orthorhombic HfP2S6 [Fdd2]; LDA; calculated smallest direct gap: 2.290 eV